First-principles data

LAK with a full core hole on r2SCAN geometries run on amorphous indium zinc oxide with an atomic In:Zn ratio of 1:3, O atom (neighbours Zn at 1.98 Å (which has 4 O), Zn at 1.98 Å (4 O), In at 2.07 Å (5 O), Zn at 2.14 Å (5 O)), defect-free, quenched sample 4, 1 eV broadening, energy scale calibrated to ZnO's measured peak (remark: such values missed their lab check; a learned potential made the glass) finished: O K-edge absorption onset at a cross section of 0.25 Mb = 531.81 eV, center of mass of the O K-edge XAS spectrum between 528 and 548 eV = 538.55 eV, energy of the 1st of 2 peaks in the oxygen K-edge X-ray absorption spectrum = 535.1 eV, position of the 2nd of 2 oxygen K-edge absorption peaks = 537.3 eV
DD-RSH-CAM run on Al7BN8 (Cm), Ir_Al center, an ordered alloy, on the 4b site with 4 N neighbours at a mean 1.90 Å finished: closest iridium–nitrogen distance, charge state -2 = 2.09 angstrom, off-centre displacement of the Ir atom at charge -2 = 0.50 angstrom, closest iridium–nitrogen distance, charge state -3 = 2.10 angstrom, off-centre displacement of the Ir atom at charge -3 = 0.57 angstrom, closest iridium–nitrogen distance, charge state -4 = 2.11 angstrom, off-centre displacement of the Ir atom at charge -4 = 0.70 angstrom